{"compound": "Hf2CrN3", "space_group": "P-3m1", "system": "Fe(Cr) center, 1 of 8 replaced", "method": "HSE", "net spin moment of the cell [μB]": 19.16, "largest spin moment on one atom [μB]": 3.237}
{"compound": "Ba2AuO2Br", "space_group": "R-3m", "system": "S(Br) center, 1 of 4 replaced", "method": "DD-RSH-CAM", "net spin moment of the cell [μB]": 1, "largest spin moment on one atom [μB]": 0.313}